Computed values

| compound | symmetry | functional | result | observed |
|---|---|---|---|---|
| ZrTi4N5 | R-3m | PET-OMat-S (machine-learned potential) | Voigt–Reuss–Hill shear modulus 148.2 GPa; VRH-averaged elastic modulus E 374.4 GPa; elastic tensor component C11 448.3 GPa; elastic tensor component C12 157.0 GPa; elastic tensor component C13 180.5 GPa; elastic tensor component C33 433.8 GPa | - |
| HfFeB | P-62m, No. 189 | MACE-MPA-0 (machine-learned potential) | Voigt–Reuss–Hill shear modulus 121.8 GPa; VRH-averaged elastic modulus E 303.1 GPa; elastic tensor component C11 352.4 GPa; elastic tensor component C12 116.3 GPa; elastic tensor component C13 131.0 GPa; elastic tensor component C33 313.7 GPa | - |
| MoNbN | P3m1, No. 156 | MACE-MPA-0 (machine-learned potential) | Voigt–Reuss–Hill shear modulus 31.82 GPa; VRH-averaged elastic modulus E 91.68 GPa; elastic tensor component C11 364.2 GPa; elastic tensor component C12 158.8 GPa; elastic tensor component C13 220.6 GPa; elastic tensor component C33 401.1 GPa | - |
| Be5Sc | P6/mmm, No. 191 | PET-OMAD-S (machine-learned potential) | Voigt–Reuss–Hill shear modulus 97.07 GPa; VRH-averaged elastic modulus E 220.9 GPa; elastic tensor component C11 199.5 GPa; elastic tensor component C12 57.13 GPa; elastic tensor component C13 39.50 GPa; elastic tensor component C33 244.8 GPa | - |
| Sc2InAlN4 | P2/m | DFT-PBE | Voigt–Reuss–Hill shear modulus 117.9 GPa; VRH-averaged elastic modulus E 294.8 GPa; Poisson's ratio (Voigt–Reuss–Hill average) 0.251; polycrystalline longitudinal sound velocity 8.150 km s⁻¹; transverse sound velocity vt of the polycrystalline aggregate 4.702 km s⁻¹ | - |
| RhCuAl | P3m1 | PET-OMat-S (machine-learned potential) | Voigt–Reuss–Hill shear modulus 59.43 GPa; VRH-averaged elastic modulus E 157.1 GPa; elastic tensor component C11 236.8 GPa; elastic tensor component C12 100.5 GPa; elastic tensor component C13 91.01 GPa; elastic tensor component C33 289.4 GPa | - |
| ordered Cd0.25Hg0.75Te | P-43m, No. 215 | SevenNet-l3i5 (machine-learned potential) | Voigt–Reuss–Hill shear modulus 12.06 GPa; VRH-averaged elastic modulus E 32.33 GPa; elastic tensor component C11 42.75 GPa; elastic tensor component C12 29.18 GPa; elastic tensor component C44 17.73 GPa; Poisson's ratio (Voigt–Reuss–Hill average) 0.340 | - |
| Fe5Co4Pd | P4/m, No. 83 | PET-OMat-S (machine-learned potential) | Voigt–Reuss–Hill shear modulus 50.89 GPa; VRH-averaged elastic modulus E 139.0 GPa; elastic tensor component C11 259.7 GPa; elastic tensor component C12 105.7 GPa; elastic tensor component C13 158.8 GPa; elastic tensor component C33 186.3 GPa | - |
| Mn6Zn2BN | P4/mmm, No. 123 | MACE-MPA-0 (machine-learned potential) | Voigt–Reuss–Hill shear modulus 77.16 GPa; VRH-averaged elastic modulus E 195.1 GPa; elastic tensor component C11 257.4 GPa; elastic tensor component C12 70.83 GPa; elastic tensor component C13 80.80 GPa; elastic tensor component C33 262.6 GPa | - |
| ScAlO3 | R32, No. 155 | SevenNet-l3i5+D3(BJ) (machine-learned potential) | Voigt–Reuss–Hill shear modulus 100.0 GPa; VRH-averaged elastic modulus E 258.0 GPa; elastic tensor component C11 366.3 GPa; elastic tensor component C12 161.6 GPa; elastic tensor component C13 125.0 GPa; elastic tensor component C33 300.4 GPa | ScAlO3 (perovskite, Pnma): shear modulus 140 GPa (isotropic aggregate value) |
| BP | P6_3/mmc, No. 194 | GFN1-xTB (tight binding) | Voigt–Reuss–Hill shear modulus 39.03 GPa; VRH-averaged elastic modulus E 100.1 GPa; elastic tensor component C11 414.6 GPa; elastic tensor component C12 159.8 GPa; elastic tensor component C13 2.52 GPa; elastic tensor component C33 23.45 GPa | BP (F-43m): shear modulus 136 GPa, Young's modulus 324 GPa |
| AgReO4 | I4_1/a, No. 88 | DFT-r2SCAN | Voigt–Reuss–Hill shear modulus 12.74 GPa; VRH-averaged elastic modulus E 35.12 GPa; elastic tensor component C11 66.84 GPa; elastic tensor component C12 31.61 GPa; elastic tensor component C13 42.68 GPa | - |